DFT results

Within DFT (PBEsol), a perovskite (SrZrO3)_8 cell with 1 O missing and Ca occupying 1 of the Zr positions (most favorable arrangement found, cell and ions relaxed, space group P1, referred to pseudo-cubic axes a ≤ b ≤ c) (remark: not checked against measurements; includes local shifts around the defects) is found to have an average a-axis polar displacement of zirconium atoms of 0.034 angstrom, a mean polar off-centring of zirconium along the b axis of 0.007 angstrom and a polar displacement parallel to c averaged over zirconium sites of 0.007 angstrom.

Within DFT (PBEsol), perovskite SrZrO3 with 1 Zn for Sr in 8 formula units (stress-free, space group Pm, pseudocubic axes a ≤ b ≤ c) (remark: not checked against measurements; includes local shifts around the defects) is found to have an average a-axis polar displacement of zirconium atoms of 0.026 angstrom, a mean polar off-centring of zirconium along the b axis of 0.000 angstrom and a polar displacement parallel to c averaged over zirconium sites of 0.063 angstrom.